Relaxed structures from a DFT study of interstitial H near the interface of amorphous SiO2 on β-Ga2O3(-201)

They can include metastable forms and reference structures, such as a clean host or a free molecule. Learned potentials proposed many of the starting structures, and made any amorphous part.

A periodic cell (Ga60O156Si33), relaxed in r2SCAN:
249
Lattice="10.5862 0 0 0.3246 10.5813 0 0 0 27.0751" pbc="T T T"
Ga 7.945 0.66 0.45
Ga 3.969 6.856 0.389
Ga 10.209 2.935 0.694
Ga 1.695 4.791 0.719
O 9.747 1.145 0.841
O 3.442 5.178 0.933
O 5.726 7.213 0.863
O 7.964 9.444 0.877
O 2.032 0.324 1.142
O 1.397 3.033 1.08
O 8.866 6.607 1.153
O 10.659 8.942 1.236
Ga 6.295 8.873 1.317
O 2.924 8.053 1.393
O 6.886 1.699 1.465
O 4.079 2.411 1.485
O 6.248 4.514 1.47
O 5.064 10.159 1.494
O 9.014 3.924 1.593
O 0.727 6.052 1.631
Ga 0.082 0.096 2.289
Ga 4.519 4.115 2.259
Ga 6.538 6.146 2.321
Ga 8.96 8.472 2.264
Ga 5.262 1.243 2.367
Ga 2.433 2.124 2.399
Ga 7.392 3.295 2.361
Ga 3.461 9.647 2.414
Ga 1.387 7.58 2.468
Ga 9.633 5.5 2.615
O 7.131 8.018 2.954
O 9.445 10.079 3.244
O 0.745 1.551 3.283
O 1.636 9.357 3.325
O 3.429 0.767 3.45
O 2.937 3.683 3.418
O 5.032 5.724 3.38
O 10.015 7.329 3.435
O 5.734 2.917 3.485
O 7.895 5.328 3.478
O 6.315 0.114 3.629
O 4.487 8.562 3.648
O 8.507 2.295 3.657
O 10.707 4.384 3.712
O 2.276 6.533 3.758
Ga 7.979 0.63 4.189
Ga 10.2 2.694 4.225
Ga 1.82 4.825 4.269
Ga 3.991 6.903 4.269
Ga 6.138 9.064 4.265
Ga 1.503 9.464 5.243
Ga 3.37 0.97 5.31
Ga 5.562 3.108 5.302
Ga 7.74 5.249 5.331
Ga 9.909 7.361 5.316
O 1.018 7.795 5.839
O 3.191 9.861 5.828
O 5.062 1.421 5.859
O 7.261 3.568 5.872
O 9.45 5.671 5.87
O 0.012 0.085 6
O 6.546 6.452 6.018
O 8.692 8.554 5.982
O 7.853 0.746 6.056
O 2.214 2.179 6.068
O 10.067 2.842 6.081
O 4.399 4.295 6.077
O 1.652 4.945 6.111
O 3.816 7.06 6.103
O 5.981 9.187 6.08
Ga 6.066 0.392 7.132
Ga 0.663 1.595 7.11
Ga 8.274 2.486 7.108
Ga 2.864 3.696 7.132
Ga 10.482 4.575 7.12
Ga 5.022 5.823 7.113
Ga 2.06 6.699 7.098
Ga 7.173 7.956 7.105
Ga 4.206 8.83 7.123
Ga 9.359 10.084 7.057
O 9.475 1.252 8.111
O 3.257 5.448 8.123
O 0.516 6.114 8.12
O 5.425 7.577 8.092
O 2.66 8.232 8.107
O 7.595 9.703 8.073
O 4.83 10.379 8.105
O 6.731 1.91 8.156
O 1.086 3.343 8.159
O 8.927 3.995 8.152
O 10.403 8.973 8.22
O 1.693 0.51 8.304
O 6.08 4.748 8.31
O 8.236 6.841 8.268
O 3.903 2.633 8.353
Ga 9.921 7.311 8.826
Ga 7.754 5.182 8.915
Ga 1.491 9.424 8.863
Ga 3.364 0.97 8.971
Ga 5.569 3.099 8.978
Ga 9.33 1.385 9.999
Ga 0.964 3.442 10.048
Ga 3.122 5.56 9.986
Ga 5.271 7.703 9.963
Ga 7.453 9.828 9.952
O 7.003 8.101 10.393
O 9.178 10.254 10.379
O 4.821 6.001 10.472
O 0.437 1.78 10.568
O 2.647 3.902 10.599
O 9.826 7.332 10.669
O 4.187 8.95 10.678
O 1.326 9.447 10.69
O 5.995 0.374 10.799
O 3.178 1.173 10.78
O 5.537 3.269 10.827
O 7.651 5.236 10.776
O 2.025 6.794 10.781
O 10.353 4.585 10.918
O 8.209 2.416 11.082
Ga 7.994 7.044 11.598
Ga 10.236 9.213 11.61
Ga 0.462 6.206 11.698
Ga 2.695 8.405 11.75
Ga 5.757 4.955 11.796
Ga 1.51 0.742 11.902
Ga 6.512 1.847 11.926
Ga 8.772 4.063 11.932
Ga 3.621 2.822 11.979
Ga 4.692 10.483 11.951
O 8.666 8.663 12.441
O 10.423 0.175 12.64
O 6.389 6.501 12.636
O 2.965 10.042 12.682
O 4.84 1.609 12.768
O 4.212 4.457 12.844
O 0.732 7.885 12.836
O 1.988 2.335 12.906
O 9.023 5.973 12.915
O 1.42 5.169 12.98
O 3.674 7.331 13.022
O 7.026 3.744 13.111
O 5.712 9.391 13.183
O 7.539 0.747 13.304
O 9.723 3.056 13.324
Ga 9.277 1.277 13.468
Ga 3.082 5.724 13.536
Ga 7.49 9.524 13.508
Ga 0.879 3.549 13.703
Ga 5.41 7.653 13.726
Si 8.482 6.607 14.394
Si 0.621 7.895 14.479
O 7.446 7.877 14.52
Si 7.033 3.934 14.758
O 1.728 6.829 15.031
O 9.842 7.221 15.043
O 0.93 9.377 14.982
O 7.877 5.28 15.138
O 9.422 0.685 15.35
O 7.639 2.586 15.449
O 5.559 4.077 15.418
O 0.835 4.175 15.428
O 4.95 7.27 15.442
O 3.213 5.178 15.765
Si 1.578 5.483 15.96
Si 0.545 10.454 16.145
O 1.345 1.095 16.159
Si 8.234 1.36 16.302
O 3.45 2.746 16.382
Si 4.297 4.114 16.398
Si 5.039 8.042 16.81
O 7.126 0.332 16.878
O 4.101 9.382 16.916
Si 2.276 1.948 17.167
O 6.565 8.493 17.218
O 0.978 5.933 17.367
O 9.064 1.934 17.538
O 10.683 9.852 17.481
O 4.734 4.548 17.919
O 4.46 7.125 18.038
Si 6.998 9.821 18.024
O 1.431 2.964 18.127
O 3.117 1.054 18.206
O 8.345 4.306 18.273
Si 4.046 10.167 18.332
Si 8.669 2.821 18.785
Si 5.084 5.875 18.815
Si 0.448 6.255 18.849
O 5.621 10.287 18.825
O 6.678 6.169 18.95
O 9.424 6.553 18.97
O 8.184 9.561 19.108
Si 8.145 5.588 19.243
O 1.324 7.445 19.433
O 3.029 9.461 19.375
O 7.356 2.235 19.57
Si 0.841 3.354 19.57
O 0.785 4.951 19.747
O 9.928 2.787 19.786
Si 1.665 8.892 20.017
O 10.877 9.749 20.063
O 4.445 5.793 20.313
Si 9.286 9.689 20.296
O 1.704 2.769 20.796
O 8.132 5.062 20.78
O 8.667 0.523 21.042
Si 7.514 1.599 21.047
O 6.091 0.874 21.499
O 8.995 8.557 21.452
O 2.112 8.738 21.574
Si 4.495 5.386 21.88
O 3.746 2.049 22.06
O 7.759 2.758 22.119
Si 7.474 4.355 22.069
O 5.852 4.506 22.087
Si 2.459 3.084 22.158
O 3.167 4.512 22.23
Si 4.825 1.003 22.38
O 4.469 6.591 22.958
Si 1.677 9.223 23.026
O 1.256 0.263 23.145
Si 9.232 8.65 23.059
O 8.206 4.932 23.361
O 10.833 8.564 23.417
O 1.552 2.782 23.462
O 4.574 0.095 23.594
O 8.667 10.091 23.579
O 8.422 7.485 23.812
O 2.947 8.88 23.971
Si 0.934 1.459 24.191
Si 7.879 6.091 24.429
O 9.932 1.464 24.473
Si 4.939 6.864 24.511
Si 4.262 9.546 24.613
O 6.298 6.039 24.695
O 5.404 8.436 24.657
Si 8.819 0.33 24.894
O 1.656 1.303 25.647
O 3.839 6.622 25.646
O 7.661 1.011 25.749
O 8.545 5.732 25.817
O 9.762 9.76 25.872
O 3.984 10.284 26.015
O 1.647 9.345 26.25
O 10.6 7.272 26.281
Si 2.18 0.086 26.605
O 10.647 4.663 26.732
Si 10.785 8.815 26.661
Si 9.697 6.05 26.881

A periodic cell (Ga120HO312Si66, charge +1), relaxed in HSE06:
499
Lattice="10.9108 10.5813 0 -10.2616 10.5813 0 0 0 27.0751" pbc="T T T"
Ga -6.487 6.848 0.318
Ga 4.102 6.847 0.317
Ga -2.285 11.2 0.431
Ga 8.319 11.184 0.379
Ga -0.326 2.901 0.68
Ga 1.761 4.768 0.704
Ga -0.002 13.495 0.677
Ga 2.081 15.357 0.703
O -0.809 1.123 0.849
O 3.51 5.178 0.84
O -0.479 11.698 0.782
O 3.834 15.757 0.835
O -4.765 7.188 0.914
O 5.818 7.192 0.92
O -2.545 9.407 0.866
O 8.044 9.41 0.911
O 1.428 3.035 1.123
O -1.609 6.561 1.057
O 1.757 13.613 1.101
O -1.294 17.126 1.062
O 0.145 8.931 1.216
O -8.19 10.914 1.221
O 2.393 10.914 1.212
Ga -4.214 8.852 1.337
Ga 6.376 8.852 1.347
O 0.499 19.478 1.275
O -7.552 8.013 1.389
O 3.026 8.012 1.388
O 7.262 12.232 1.41
O -3.338 12.254 1.425
O -4.294 4.487 1.476
O -5.45 10.127 1.537
O 5.13 10.121 1.54
O -6.148 12.974 1.497
O 4.439 12.969 1.491
O -3.974 15.072 1.478
O -1.524 3.884 1.586
O -1.198 14.453 1.598
O 0.824 6.001 1.674
O 1.152 16.577 1.689
Ga -5.708 14.682 2.228
Ga 4.88 14.68 2.223
Ga -4.012 6.115 2.342
Ga -1.554 8.467 2.259
Ga -10.113 10.668 2.291
Ga 0.477 10.664 2.268
Ga 5.641 11.805 2.346
Ga -2.83 13.844 2.336
Ga 7.76 13.822 2.307
Ga -3.687 16.699 2.344
Ga -1.23 19.057 2.289
Ga -7.062 9.619 2.428
Ga 3.523 9.617 2.433
Ga -4.957 11.81 2.366
Ga -7.789 12.687 2.419
Ga 2.797 12.691 2.414
Ga 1.808 18.138 2.437
Ga 1.491 7.54 2.451
Ga -0.9 5.479 2.555
Ga -0.575 16.061 2.554
O -3.382 8.025 2.968
O 7.197 8.013 2.986
O -1.076 10.076 3.224
O 0.782 1.539 3.309
O -8.88 9.322 3.336
O 1.692 9.316 3.321
O 9.522 10.067 3.268
O 1.093 12.124 3.281
O 2.972 3.693 3.399
O -5.519 5.693 3.386
O 5.069 5.692 3.39
O -0.537 7.309 3.411
O 3.292 14.28 3.389
O -0.232 17.876 3.425
O -2.633 5.352 3.461
O -6.78 11.335 3.472
O 3.789 11.333 3.468
O -4.483 13.467 3.475
O 6.104 13.462 3.464
O -2.317 15.904 3.461
O -3.891 10.688 3.638
O 6.691 10.686 3.638
O -2.053 2.283 3.652
O 0.137 4.386 3.729
O -6.041 8.542 3.675
O 4.536 8.541 3.681
O -1.728 12.86 3.656
O 0.46 14.966 3.731
O 2.326 6.528 3.794
O 2.645 17.122 3.79
Ga -0.363 2.693 4.208
Ga -2.226 11.191 4.179
Ga 8.355 11.196 4.178
Ga -0.038 13.275 4.206
Ga 2.166 15.41 4.246
Ga 1.844 4.817 4.255
Ga -6.544 6.883 4.273
Ga 4.046 6.878 4.281
Ga -4.392 9.058 4.267
Ga 6.189 9.057 4.27
Ga -9.042 9.422 5.237
Ga 1.543 9.421 5.231
Ga -2.811 5.231 5.305
Ga -0.649 7.325 5.288
Ga -6.848 11.517 5.321
Ga 3.738 11.517 5.317
Ga -4.666 13.662 5.286
Ga 5.922 13.66 5.275
Ga -2.489 15.81 5.308
Ga -0.326 17.905 5.297
O 1.033 7.768 5.845
O -7.365 9.836 5.846
O 3.218 9.835 5.841
O -3.298 3.554 5.86
O -1.117 5.652 5.883
O -5.163 11.985 5.877
O 5.423 11.985 5.871
O -2.974 14.134 5.866
O -0.796 16.23 5.889
O 1.355 18.351 5.852
O -4.004 6.417 6.03
O 6.581 6.416 6.034
O -1.858 8.513 5.993
O 8.727 8.511 6.003
O -10.203 10.619 6.021
O 0.38 10.62 6.008
O -2.364 11.296 6.05
O -0.488 2.812 6.075
O 1.682 4.913 6.11
O -6.735 7.028 6.111
O 3.85 7.027 6.116
O -4.566 9.165 6.085
O 6.018 9.164 6.088
O 8.221 11.298 6.051
O -7.999 12.723 6.095
O 2.585 12.723 6.088
O -0.163 13.392 6.073
O -5.822 14.835 6.096
O 4.766 14.833 6.089
O 2.007 15.496 6.104
Ga -1.196 10.041 7.035
Ga 9.39 10.042 7.038
Ga 0.699 1.562 7.089
Ga -2.285 2.463 7.077
Ga 2.895 3.67 7.131
Ga -0.079 4.548 7.113
Ga -5.533 5.792 7.105
Ga 5.053 5.792 7.112
Ga 2.082 6.668 7.092
Ga -3.387 7.927 7.105
Ga 7.199 7.926 7.109
Ga -6.354 8.802 7.127
Ga 4.231 8.803 7.127
Ga -4.167 10.943 7.133
Ga 6.418 10.945 7.132
Ga 1.023 12.144 7.085
Ga -1.96 13.043 7.078
Ga 3.221 14.252 7.123
Ga 0.247 15.129 7.112
Ga 2.407 17.25 7.09
O -1.09 1.226 8.089
O 3.272 5.416 8.127
O 0.532 6.09 8.12
O -5.141 7.553 8.096
O 5.444 7.553 8.098
O -7.908 8.206 8.105
O 2.676 8.207 8.103
O -2.973 9.682 8.081
O 7.611 9.683 8.082
O -5.737 10.361 8.113
O 4.846 10.363 8.109
O -0.764 11.804 8.085
O 3.599 15.997 8.123
O 0.858 16.67 8.121
O 1.1 3.318 8.163
O -1.64 3.959 8.158
O -0.176 8.956 8.246
O -3.488 12.463 8.163
O 7.096 12.466 8.16
O 1.425 13.899 8.16
O -1.312 14.536 8.162
O -4.486 4.725 8.322
O -2.336 6.82 8.291
O -8.561 11.071 8.327
O 2.024 11.071 8.322
O -4.16 15.304 8.325
O -2.012 17.4 8.294
O 0.148 19.537 8.252
O -6.339 13.195 8.387
O 4.246 13.197 8.382
Ga -0.648 7.284 8.829
Ga -0.323 17.864 8.831
Ga -2.81 5.154 8.908
Ga -9.076 9.394 8.861
Ga 1.51 9.395 8.858
Ga -2.483 15.733 8.91
Ga -6.887 11.529 8.977
Ga 3.698 11.532 8.973
Ga -4.66 13.648 8.97
Ga 5.924 13.651 8.966
Ga -1.231 1.334 9.931
Ga -0.908 11.918 9.927
Ga 0.956 3.422 10.04
Ga 3.132 5.521 9.981
Ga -5.313 7.669 9.959
Ga 5.274 7.667 9.961
Ga -3.154 9.817 9.951
Ga 7.432 9.817 9.952
Ga 1.28 14.005 10.036
Ga 3.458 16.103 9.976
O -3.591 8.09 10.402
O 6.995 8.09 10.404
O -1.433 10.248 10.404
O 9.153 10.247 10.406
O -5.762 5.968 10.472
O 4.823 5.967 10.473
O 0.416 1.77 10.583
O 2.632 3.877 10.618
O 0.739 12.353 10.58
O 2.957 14.459 10.613
O -0.759 7.305 10.681
O -6.395 8.912 10.688
O 4.19 8.913 10.685
O 1.317 9.413 10.691
O -0.436 17.885 10.684
O 1.642 19.992 10.694
O -2.916 5.202 10.781
O 2.036 6.763 10.775
O -4.28 10.942 10.821
O 6.305 10.942 10.819
O -7.114 11.723 10.79
O 3.471 11.724 10.785
O -4.629 13.821 10.825
O 5.958 13.821 10.821
O -2.591 15.782 10.783
O 2.364 17.345 10.775
O -0.222 4.574 10.934
O 0.105 15.156 10.935
O -1.94 12.869 11.26
O 8.647 12.869 11.261
Ga -2.607 7.037 11.606
Ga -0.362 9.17 11.604
Ga -2.283 17.618 11.608
Ga -0.038 19.751 11.607
Ga 0.497 6.181 11.688
Ga -7.884 8.367 11.742
Ga 2.702 8.368 11.74
Ga 0.825 16.765 11.687
Ga -4.522 15.503 11.806
Ga 6.067 15.503 11.802
Ga -8.772 11.279 11.908
Ga 1.815 11.279 11.903
Ga -1.811 4.137 11.982
Ga -5.922 10.45 11.953
Ga 4.665 10.449 11.951
Ga -3.841 12.419 11.97
Ga 6.746 12.418 11.967
Ga -6.723 13.376 12.017
Ga 3.865 13.375 12.01
Ga -1.486 14.721 11.981
O -1.938 8.648 12.453
O 8.647 8.646 12.458
O -4.216 6.475 12.629
O 6.368 6.475 12.63
O 0.12 10.748 12.637
O 10.704 10.75 12.636
O -7.646 10.001 12.683
O 2.939 10.002 12.68
O 4.197 4.416 12.833
O 0.691 7.859 12.833
O -5.501 12.167 12.777
O 5.085 12.167 12.773
O 4.524 14.995 12.826
O 1.013 18.438 12.834
O 1.925 2.307 12.931
O -1.62 5.951 12.944
Ga -1.138 11.991 12.905
Ga 9.447 11.992 12.912
O 2.251 12.888 12.924
O -1.301 16.529 12.947
O 1.415 5.157 13.02
O -6.934 7.283 13.016
O 3.652 7.283 13.011
O 1.742 15.741 13.02
O -4.887 9.373 13.181
O 5.696 9.373 13.179
O -3.289 14.271 13.171
O 7.303 14.271 13.168
O -0.9 3.101 13.343
O -2.777 11.326 13.337
O 7.808 11.326 13.334
O -0.575 13.681 13.339
Ga -3.11 9.514 13.52
Ga 7.473 9.515 13.523
Ga 3.092 5.681 13.575
Ga 3.421 16.257 13.572
Ga 0.839 3.538 13.737
Ga -5.2 7.639 13.718
Ga 5.385 7.639 13.721
Ga 1.165 14.119 13.728
Si -2.181 6.577 14.412
Si -1.864 17.159 14.413
O -3.199 7.856 14.522
Si 0.549 7.878 14.462
O 7.377 7.856 14.522
Si 0.865 18.465 14.463
Si -3.604 3.872 14.82
Si -3.286 14.456 14.82
O 1.166 19.965 14.946
O -0.815 7.219 15.042
O 0.858 9.372 14.963
O -0.501 17.804 15.042
O 1.658 6.861 15.058
O 1.97 17.45 15.07
O -2.796 5.256 15.158
O -2.483 15.841 15.162
O -5.738 7.265 15.415
O 4.832 7.255 15.413
O 1.077 14.762 15.443
O 0.75 4.187 15.452
O -2.612 13.144 15.519
O 7.962 13.135 15.521
O -4.772 14.549 15.499
O 5.818 14.565 15.491
O -1.012 10.983 15.61
O 9.56 10.978 15.632
O 3.466 15.747 15.635
O 3.142 5.158 15.653
Si 1.506 5.498 15.944
Si 1.826 16.076 15.938
Si -10.118 10.45 16.091
Si 0.479 10.456 16.085
O 1.124 1.158 16.285
O 1.47 11.734 16.279
Si 4.174 4.095 16.405
Si -2.154 11.868 16.379
Si 8.408 11.858 16.394
O -7.034 13.374 16.437
O 3.559 13.389 16.43
Si 4.503 14.693 16.395
Si 4.853 8.039 16.774
Si -5.727 8.059 16.769
O -6.677 9.396 16.841
O 3.894 9.372 16.855
O -3.399 10.972 16.918
O 7.163 10.951 16.908
O -4.206 8.523 17.174
O 6.372 8.498 17.168
Si -8.172 12.6 17.286
Si 2.438 12.596 17.279
O 0.948 5.952 17.368
O 1.273 16.495 17.371
O 0.833 20.152 17.434
O 0.481 9.604 17.451
O -1.331 12.319 17.687
O 9.206 12.32 17.711
O 4.489 4.577 17.927
O 4.81 15.183 17.916
O 4.251 7.146 18.008
O -6.33 7.172 18.003
Si -3.869 9.848 18.013
Si 6.736 9.814 18.016
O -2.515 4.157 18.185
O -7.295 11.642 18.221
O 3.33 11.643 18.203
O -2.231 14.688 18.222
O 1.275 2.974 18.317
Si -6.805 10.127 18.289
Si 3.8 10.123 18.293
O 1.612 13.53 18.322
Si 0.168 6.285 18.741
O -1.452 6.44 18.697
Si 0.496 16.841 18.745
O -1.127 16.963 18.698
Si -5.718 5.925 18.803
Si 4.864 5.904 18.814
O -4.117 6.147 18.819
O -5.252 10.185 18.832
O 5.345 10.151 18.84
O -3.797 16.704 18.84
Si -2.157 2.743 18.865
Si 0.985 9.228 18.93
Si -1.797 13.285 18.866
Si 1.31 19.786 18.929
O 7.975 9.556 19.037
Si -2.694 5.479 19.097
O -8.012 9.432 19.141
O -2.645 9.601 19.08
Si -2.378 16.03 19.118
O 2.565 9.467 19.154
O 0.722 7.685 19.288
O 1.054 18.238 19.274
O -3.119 12.649 19.577
O 7.394 12.795 19.579
Si 0.606 3.469 19.715
O 0.532 5.083 19.737
Si 0.953 14.032 19.719
O 0.867 15.639 19.743
O -0.887 2.861 19.849
O 0.287 20.67 19.835
O -0.056 10.105 19.857
O -0.538 13.404 19.861
O 4.294 5.876 20.33
Si -1.589 9.788 20.27
Si 9.003 9.808 20.271
O 4.631 16.481 20.321
O -2.679 5.002 20.643
O -2.365 15.539 20.661
O 1.387 3.078 21.048
O 8.466 11.06 21.118
Si -3.334 12.125 21.085
Si 7.296 12.15 21.07
O 1.734 13.639 21.053
O -1.48 8.553 21.326
O -2.158 10.977 21.272
O -4.761 11.431 21.316
O 5.858 11.453 21.318
O -1.177 19.147 21.309
O -7.272 10.259 21.723
O 3.341 10.283 21.73
Si 4.387 5.576 21.935
Si 4.729 16.18 21.924
Si -3.275 4.371 22.014
Si -2.967 14.934 22.036
O -6.729 12.87 22.119
O 3.887 12.88 22.132
O -2.933 13.304 22.094
O 7.671 13.338 22.093
Si -6.15 11.387 22.165
Si 4.49 11.405 22.168
O -4.533 15.283 22.164
O 6.074 15.319 22.158
Si 2.33 3.33 22.325
O 3.031 4.784 22.346
Si 2.689 13.923 22.315
O 3.373 15.38 22.328
O 1.196 19.365 22.536
O 0.895 8.791 22.565
H -1.744 10.602 22.61
Si -0.712 8.577 22.747
Si -8.435 9.765 22.814
Si 2.198 9.791 22.819
Si -0.451 19.234 22.762
O -6.061 6.878 22.912
O 4.514 6.861 22.915
O -2.309 4.957 23.163
O -2.004 15.484 23.194
O -9.066 11.164 23.278
O 1.49 11.162 23.26
O -1.356 10.08 23.415
O 9.27 9.993 23.507
O -1.279 7.38 23.623
O -0.953 17.914 23.556
O 1.48 3.08 23.704
O -5.749 11.113 23.704
O 4.853 11.124 23.714
O 1.837 13.669 23.698
O -7.537 9.181 24.018
O 3.066 9.203 24.029
Si -1.995 16.8 24.139
Si -2.334 6.216 24.166
O 6.728 6.633 24.249
O -3.856 6.659 24.273
Si 0.93 1.708 24.382
Si -5.374 7.195 24.378
Si 5.222 7.182 24.373
Si 1.297 12.303 24.369
O -5.06 8.782 24.603
O 5.538 8.77 24.598
Si -6.206 9.891 24.642
Si 4.418 9.896 24.648
O -0.646 1.588 24.728
O -0.3 12.198 24.698
Si 9.323 10.824 24.892
Si -1.218 10.88 24.946
O -1.86 5.8 25.624
O -6.304 6.712 25.584
O 4.286 6.713 25.584
O -1.545 16.389 25.613
O -0.602 9.617 25.717
O -2.542 11.317 25.68
O 8.011 11.318 25.657
O -8.575 11.991 25.796
O 2.028 11.977 25.778
O 9.917 9.704 25.92
O -6.511 10.443 26.128
O 4.099 10.443 26.135
O 0.241 7.217 26.298
O -8.795 9.373 26.331
O 1.808 9.374 26.321
O 0.547 17.816 26.312
O 0.124 4.63 26.722
Si 0.384 8.766 26.667
Si -8.008 10.739 26.672
Si 2.602 10.735 26.671
O 0.438 15.22 26.723
Si 0.686 19.364 26.703
Si -0.785 6.035 26.791
Si -0.478 16.627 26.781
